{"formula": "Gd3CuSiS7", "sg": "P63", "xc": "r2SCAN", "heat of formation [eV per atom]": -1.76}
{"formula": "Sc3AsS", "sg": "Pnma", "xc": "r2SCAN", "remark": "metallic, and in good metals electrons carry most of the heat", "bulk/shear modulus ratio": 1.55, "longitudinal acoustic velocity [km/s]": 6.27, "transverse speed of sound [km/s]": 3.70, "average speed of sound [km/s]": 4.10, "Debye temperature (Θ_D) [K]": 456, "κ_L,min [W m⁻¹ K⁻¹]": 1.1}
{"formula": "CsCoTiSe3", "sg": "P21/m", "xc": "r2SCAN+rVV10", "ΔE to next VB (same spin) [eV]": 0.11}
{"formula": "UPmRb2Te4", "sg": "P2/m", "xc": "r2SCAN+rVV10", "heat of formation [eV per atom]": -1.46}
{"formula": "Ga3RuSc3Ge2", "sg": "P-62m", "case": "99Ru Mössbauer spectrum", "xc": "r2SCAN", "Ru IS vs. Ru metal [mm/s]": -0.31, "electric quadrupole interaction parameter eQV_zz for ruthenium [mm/s]": 0.22, "principal component of the electric field gradient at the ruthenium site [×10²¹ V/m²]": 2.79, "η_Q(Ru)": 0.00}
{"formula": "CsAgPaTe3", "sg": "P21/m", "xc": "r2SCAN+rVV10", "heat of formation [eV per atom]": -0.99}
{"formula": "Ba3AsI2", "sg": "C2/m", "xc": "r2SCAN+rVV10", "nearest-neighbour bond length d(Ba–As) [angstrom]": 3.23, "nearest-neighbour bond length d(Ba–I) [angstrom]": 3.45}
{"formula": "BaCrAs2O8", "sg": "C2/m", "xc": "r2SCAN+U", "heat of formation [eV per atom]": -2.01}
{"formula": "In7Ni2Mg3", "sg": "Cmmm", "xc": "r2SCAN", "wavelength of the dip in reflectivity [nm]": 500, "dip reflectivity R_dip [%]": 69}
{"formula": "Rh5MnS", "sg": "P4/mmm", "xc": "r2SCAN", "avg. Bader charge (Mn) [e]": 0.95, "avg. Bader charge (Rh) [e]": -0.11, "avg. Bader charge (S) [e]": -0.41}
{"formula": "Mg3PdZn2", "sg": "Cmmm", "xc": "r2SCAN", "bulk modulus B_0 [GPa]": 71}
{"formula": "PdRhSrGe2", "sg": "I-4m2", "xc": "r2SCAN", "Drude plasma energy ħΩ_p [eV]": 4.42, "rms electron group velocity at E_F [×10⁵ m/s]": 4.96, "product of electrical resistivity ρ and carrier mean free path λ [×10⁻¹⁶ Ω m²]": 13.4, "ω_p,min [eV]": 4.12, "max. plasma freq. [eV]": 4.55, "ρλ product along the best axis [×10⁻¹⁶ Ω m²]": 11.5}